Task: estimate the MACE-MPA-0 (machine-learned potential) result for BaThSb2 [R-3m].
Answer: GH 27.48 GPa, isotropic Young's modulus in the Voigt–Reuss–Hill (VRH) scheme 68.70 GPa, c11 79.02 GPa, c12 22.84 GPa, c13 33.73 GPa and c33 74.35 GPa

Q: What does sX-LDA give for Pb3S2Br2 [C2/m]?
A: The calculated band gap is 1.72 eV.

Task: estimate the HSE06 result for La5NiTe2 [Pbam].
Answer: calculated band gap 0.00 eV

Q: What does r2SCAN give for the Au_i^0 defect in Mg3Y3PdAuCu [P3] (27-site supercell)?
A: The largest atomic shift in the host crystal is 2.460 Å.

Task: estimate the PBEsol result for Sn substituting for Ge (3-fold site) in Ca3Pt2Rh2Ge4 [C2/m] (1 in 12).
Answer: substitutional energy 0.43 eV

Q: What does r²SCAN-L give for Cd substituting for Mg in Mg2Au9Ag [P4/mmm] (1 in 4) (remark: doubtful: it includes the strain energy of another functional's geometry)?
A: The substitutional energy is 0.90 eV.

Q: What does PET-OMat-S (machine-learned potential) give for PtGaAl4 [I41/amd]?
A: The heat of formation is -0.48 eV per atom.

Task: estimate the PBEsol result for a vanadium atom occupying a germanium lattice site in chalcopyrite CdGeAs2 [I-42d] (1 out of 8).
Answer: total magnetic moment per cell 0.990 μ_B and maximum local spin moment 1.037 μ_B